Computed values

PBE0-D3(BJ) on r2SCAN+rVV10 geometries run on amorphous organosilicate dielectric (SiCOH) containing one -CH3 group per silicon atom (simulated as Si22C22O33H66), reaction Si-O + HF → Si-F + H-O of one molecule with one Si-O bond, for one representative 1.62 Å Si–O bond, attacked Si coordinated by 3 O and 1 C, leaving O by 2 Si, Si–O–Si angle 150° (remark: the same calculation in r2SCAN+rVV10 missed its lab check on reaction energies; the glass is a bond-switching model) finished: reaction energy (from the free gas and the empty glass, negative if favourable) = -0.43 eV
r2SCAN+rVV10//rev-vdW-DF2 run on the reaction cyclo[C(CH3)(O)CHCHCHCH]* → CH3C(O)CHCHCHCH* on Ir(211) (remark: not checked against measurements) finished: reaction energy (each species adsorbed separately) = -0.14 eV
r2SCAN+rVV10//rev-vdW-DF2 run on the reaction CCHCHC(O)CHC* + O* → CCHC(O)CHCC* + OH* on Mo(110) (remark: not checked against measurements) finished: reaction energy (each species adsorbed separately) = 1.02 eV
HSE06-D3(BJ)//r2SCAN+rVV10 run on Si(111) terminated with one H per outermost Si atom, etch step (*Si)Ge(OH)3 → *Si(OH) + Ge(OH)2(g) (Ge(OH)2 leaving), cell area 1.15 nm² (remark: r2SCAN+rVV10 missed its lab check on desorption) finished: reaction energy (to the separated products) = 0.67 eV, desorption energy of the gaseous product = 0.53 eV
r2SCAN on r2SCAN+rVV10 geometries run on amorphous Si4O5N2, reaction Si-N + H2O → Si-OH + H-N of one molecule with one Si-N bond, at one 1.84 Å bond picked for a low transition state and for a low product, with the attacked Si bonded to 3 O and 1 N, and the leaving N to 3 Si at angles of 110° and 142° to the bond (remark: the same calculation in r2SCAN+rVV10 missed its lab check on reaction energies; a learned potential made the glass) finished: reaction energy (from the free gas and the empty glass, negative if favourable) = -2.39 eV
r2SCAN+rVV10 run on amorphous Si2N2O, reaction Si-O + HCl → Si-Cl + H-O of one molecule with one Si-O bond, at one 1.64 Å bond picked as typical, with the attacked Si bonded to 1 O and 3 N, and the leaving O to 2 Si at an angle of 126° to the bond (remark: this method missed its lab check on reaction energies; a learned potential made the glass; other bonds change too) finished: reaction energy (from the free gas and the empty glass, negative if favourable) = 1.15 eV
RPBE//rev-vdW-DF2 run on the reaction CH3CH(CH2)NCHCHNCH(CH3)CH3* → CH3CH(CH3)NCHCHNC(CH2)CH3* + H* on Ni-terminated δ-Ni2Si(100) (axes b < a < c) (remark: not checked against measurements) finished: reaction energy (each species adsorbed separately) = 0.00 eV
r2SCAN+rVV10//rev-vdW-DF2 run on reaction Al(CH3)(Cp)* → Al(CH3)* + (Cp)* on Al-terminated Al3Ta(110) (remark: this method puts whole depositions too far uphill) finished: reaction energy (each species adsorbed separately) = 0.21 eV
HSE06-D3(BJ)//r2SCAN+rVV10 run on otherwise unpassivated Si(001)-(2×1), reaction SiH2Cl* → SiH2* + Cl* (decomposition of an adsorbed fragment; the group's Cl moves to a surface Si atom that is three or more bonds from its site, and its Si atom bonds to a surface Si atom that is two bonds from its site) at the two atoms of one dimer (Ge-SiH2Cl and Ge-Cl), surface supercell of 2.36 nm² (remark: not checked against measurements) finished: reaction energy (to the product, at the best site found) = -0.82 eV
optB88-vdW//r2SCAN+rVV10 run on amorphous Si3N4 film surface with NH2 and NH site densities of 4.3 and 4.3 nm⁻², respectively, reaction PH3 → PH2* + H* (with the H going to the surface's N, opening one of the surface's Si-N bonds), supercell area of 1.16 nm² (remark: not checked against measurements; its edge-sharing tetrahedra may be unusually reactive; one patch of a glass that a learned potential made; the slab has a lower form) finished: reaction energy (from the separated reactants to the adsorbed products, with the surface annealed) = -0.07 eV
optB88-vdW//rev-vdW-DF2 run on CH2CH* → CH2* + CH* on the Si-terminated C49-TiSi2(021) surface (a < c < b) (remark: not checked against measurements) finished: reaction energy (each species adsorbed separately) = -0.27 eV
r2SCAN+rVV10 run on W(110) at a terrace loading of 3.5 F/nm², etch step *WO + *F → WOF(g) (the W is an adatom, and takes F from the terrace), cell area 1.13 nm² (remark: not checked against measurements; the open-shell product is less sure) finished: reaction energy (to the separated products) = 5.64 eV, desorption energy of the gaseous product = 6.46 eV
optB88-vdW//rev-vdW-DF2 run on the reaction Al(N(CH3)2)2Cl* → Al(N(CH3)2)Cl* + N(CH3)2* on Al-terminated Al3Ti(110) (remark: this method puts whole depositions too far uphill) finished: reaction energy (each species adsorbed separately) = 0.07 eV
r2SCAN+rVV10//rev-vdW-DF2 run on the reaction AlI3* → AlI2* + I* on Cu(111) (remark: this method puts whole depositions too far uphill) finished: reaction energy (each species adsorbed separately) = -0.01 eV
RPBE//r2SCAN+rVV10 run on bare TiN(100), reaction Ru(dmbd)(CO)3 → Ru(dmbd)(CO)2* + CO* (Ru(dmbd)(CO)3 = tricarbonyl(2,3-dimethylbutadiene)ruthenium), 1.16 nm² cell (remark: not checked against measurements) finished: reaction energy (from the separated reactants to the adsorbed products, with the surface annealed) = 0.99 eV
rev-vdW-DF2//r2SCAN+rVV10 run on amorphous SiO2 dried to 1.4 free OH per nm², with strained Si atoms exposed, reaction MoOCl4 → MoOCl3* + Cl*, supercell area of 1.45 nm² (remark: not checked against measurements; one patch of a glass that a learned potential made; the slab has a lower form) finished: reaction energy (from the separated reactants to the adsorbed products) = -2.61 eV
rev-vdW-DF2//r2SCAN+rVV10 run on hydroxylated monoclinic ZrO2(001) with 7.5 bridging OH/nm², reaction O-H* + O-Hf(NMe2)3* → (O)2Hf(NMe2)2* + HNMe2 (later ligand exchange; following O-H* + Hf(NMe2)4 → O-Hf(NMe2)3* + HNMe2; the grafted Hf is bonded to two O and one OH of the surface), surface supercell of 1.07 nm² (remark: not checked against measurements) finished: reaction energy (to the separated products, at the best site found) = 0.43 eV
optB88-vdW//rev-vdW-DF2 run on loss of one Br atom from adsorbed MoOBr3 to the surface, forming MoOBr2* and Br*, on Si-terminated MoSi2(112) in the tetragonal phase (remark: this method puts whole depositions too far uphill) finished: reaction energy (each species adsorbed separately) = -0.53 eV
PBE0-D3(BJ) on r2SCAN+rVV10 geometries run on non-crystalline silicon oxycarbide containing 9 atom % C but no H (simulation cell Si42C10O64), reaction Si-C + NH3 → Si-NH2 + H-C of one molecule with one Si-C bond, minimum from a search over such bonds (remark: the same calculation in r2SCAN+rVV10 missed its lab check on reaction energies; the glass is a bond-switching model) finished: reaction energy (from the free gas and the empty glass, negative if favourable) = -2.03 eV
r2SCAN+rVV10//rev-vdW-DF2 run on scission of CH3NHCH2* into CH3NHCH* and H* on Si-terminated MnP-type RhSi(011) (cell axes ordered b < a < c) (remark: not checked against measurements) finished: reaction energy (each species adsorbed separately) = 0.36 eV
HSE06-D3(BJ)//r2SCAN+rVV10 run on non-crystalline TiO2 with 4.1 surface OH groups per square nanometer, reaction O-H* + TiCl4 → O-TiCl3* + HCl at a full inhibitor layer of bis(dimethylamino)dimethylsilane (bound by SiMe2(NMe2)2 + H* → SiC4H12N* + C2H7N; 2.0 per nm²), supercell area of 1.46 nm² (remark: not checked against measurements; one patch of a glass that a learned potential made) finished: reaction energy (from the separated reactants to the separated products) = 0.29 eV
optB88-vdW//rev-vdW-DF2 run on c-C5(ads) → CCCCC(ads) on Rh(111), ring-C5: a ring of bare carbon atoms (remark: not checked against measurements) finished: reaction energy (each species adsorbed separately) = -1.70 eV
optB88-vdW//rev-vdW-DF2 run on dissociation of adsorbed SiCl2I into adsorbed SiClI and an adsorbed Cl atom on Si-terminated IrSi(011) (axes b < a < c) (remark: not checked against measurements) finished: reaction energy (each species adsorbed separately) = -0.67 eV
rev-vdW-DF2 run on the reaction CH2OH* → CH2* + OH* on Co(0001) (remark: not checked against measurements) finished: reaction energy (each species adsorbed separately) = -0.91 eV
HSE06-D3(BJ)//r2SCAN+rVV10 run on non-crystalline HfO2 with 6.7 surface OH groups per square nanometer, reaction O-H* + HfCp(NMe2)3 → O-Hf(C5H5)(NMe2)2* + HNMe2 (HfCp(NMe2)3 = (cyclopentadienyl)tris(dimethylamido)hafnium) at a full inhibitor layer of benzenethiol (bound by PhSH + OH* → C6H5S* + H2O; 4.2 per nm²), supercell area of 1.19 nm² (remark: not checked against measurements; a surface atom is drawn up, over an unknown barrier; one patch of a glass that a learned potential made; the separated products may be too high) finished: reaction energy (from the separated reactants to the separated products) = 0.48 eV
r2SCAN+rVV10//rev-vdW-DF2 run on *Al(C2H5)3Cl → *Al(C2H5)3 + *Cl on the Al/Co-terminated CoAl(110) facet (remark: this method puts whole depositions too far uphill; the slab's lower magnetic state isn't used) finished: reaction energy (each species adsorbed separately) = -0.24 eV
rev-vdW-DF2 run on CCN* → CN* + C* on Al/Ni-terminated NiAl(110) (remark: not checked against measurements) finished: reaction energy (each species adsorbed separately) = -0.16 eV
rev-vdW-DF2 run on conversion of adsorbed Mo(NH2)Br to adsorbed Mo(HBr)(NH) on Mo/N-terminated β-Mo2N(001) (remark: this method puts whole depositions too far uphill; the program warned about an electronic state) finished: reaction energy (each species adsorbed separately) = 2.56 eV
rev-vdW-DF2 run on SiH2Cl* dissociation to SiH2* and Cl* on NiSi(010) with mixed Ni/Si termination (indexed with b < a < c) (remark: not checked against measurements) finished: reaction energy (each species adsorbed separately) = -0.69 eV
optB88-vdW//rev-vdW-DF2 run on Langmuir–Hinshelwood step CuCl(ad) + Al(N(CH3)2)3(ad) → Cu(ad) + Al(N(CH3)2)3Cl(ad) on Al-terminated θ-CuAl2(001) (remark: this method puts whole depositions too far uphill; the surface itself rearranges) finished: reaction energy (each species adsorbed separately) = -0.38 eV
rev-vdW-DF2 on r2SCAN+rVV10 geometries run on hydrogenated amorphous silicon (a-Si:H) containing 10% hydrogen (H12Si108 supercell), reaction Si-H + H2 → Si-H + H2 of one molecule with one Si-H bond, minimum from a search over such bonds (remark: the same calculation in r2SCAN+rVV10 missed its lab check on reaction energies; a learned potential made the glass; some cells of the glass have a lower form; an exchange, so it measures only a rearrangement of the glass) finished: reaction energy (from the free gas and the empty glass, with the by-product removed to the gas, negative if favourable) = 0.00 eV
rev-vdW-DF2//r2SCAN+rVV10 run on non-crystalline Al2O3 with 7.2 surface OH groups per square nanometer, reaction [C2H3O2]* + Mo(cht)(CO)3 → [C2H3O2]Mo(cht)(CO)2* + CO (Mo(cht)(CO)3 = tricarbonyl(cycloheptatriene)molybdenum) at a full inhibitor layer of acetic acid (bound by AcOH + OH* → C2H3O2* + H2O; 5.4 per nm²), supercell area of 1.11 nm² (remark: not checked against measurements; one patch of a glass that a learned potential made; the reference layer relaxed to a lower form; the slab has a lower form) finished: reaction energy (from the separated reactants to the adsorbed products) = 0.65 eV, reaction energy (from the separated reactants to the separated products) = 0.88 eV